Simulation summary

HSE06 gives tetragonal AgGaAl2As2Te2 (P-4m2) an atomic volume of 26.7 Å³ per atom.
r2SCAN predicts that the (301) tetragonal Cu8Si surface (I4/mmm) has a surface energy γ of 1.46 J m-2.
the Bethe-Salpeter equation for an X-ray absorption spectrum (on r2SCAN's bands) predicts that monoclinic Mg2Si3O8 (C2/m) (remark: at one of O's 3 sites) has an O K-edge XANES first-peak cross section (BSE) of 2.08 Mb.
r2SCAN gives cubic Co2TiGe (Fm-3m) a maximum magnetic moment on an individual atom of 1.20 Bohr magnetons, a magnetisation μ0M of 0.48 T, a magnitude of the spin polarisation of the Fermi-level density of states of 100 % and an energy of the lowest non-ferromagnetic order relative to the ferromagnetic state of 141 meV per magnetic atom. In the lab, it shows a saturation moment per atom of 0.485 μB (L2_1).